formula, space group, system, method, γ_surf [J m⁻²]
P₄Se₅, "Pna2₁, no. 33", (100)-oriented surface, r²SCAN+D4, 0.1